DFT results

| formula | space group | system | method | remark | result |
|---|---|---|---|---|---|
| tetragonal ZnYNaN2 | I4mm, #107 | Au(Zn), 1 in 5 | DFT-PBE | - | net spin magnetization integrated over the cell 1 μB; maximum site-projected spin moment 0.314 μB |
| monoclinic ordered Hf0.5Ti0.5Cl4 | P2, #3 | neutral V(Cl) (site 4 of 4), 30-atom cell | PBE+D3(BJ) | - | net spin magnetization integrated over the cell 1 μB; maximum site-projected spin moment 0.524 μB |
| tetragonal Hf2ZrBa3O9 | P4/mmm, #123 | Fe(Hf), 1 in 4 | DFT-r2SCAN | - | net spin magnetization integrated over the cell 4 μB; maximum site-projected spin moment 3.206 μB |
| rhombohedral Al3YO6 | R3, #146 | neutral V(Al) (site 1 of 3), 40-atom cell | DFT (LDA) | doubtful | net spin magnetization integrated over the cell 3 μB; maximum site-projected spin moment 0.333 μB |
| rhombohedral Ga2InScO6 | R3, #146 | Hg(In), 1 in 4 | RPBE | - | net spin magnetization integrated over the cell 0.998 μB; maximum site-projected spin moment 0.143 μB |
| GeSiO4 | Pc | neutral H interstitial, 24-atom cell | DFT-PBEsol | - | net spin magnetization integrated over the cell 1 μB |
| zinc-blende ZnSe | F-43m | neutral Zn vacancy, 32-atom cell | DFT (LDA) | doubtful: the moment doesn't fit the electron count, so bands are partly filled on this k-mesh | net spin magnetization integrated over the cell 0.593 μB; maximum site-projected spin moment 0.081 μB |
| monoclinic SnAl4O8 | C2/m, #12 | Pb(Al) (6-fold site), 12.5% Pb | DFT-PBEsol | doubtful | net spin magnetization integrated over the cell 0.468 μB; maximum site-projected spin moment 0.066 μB |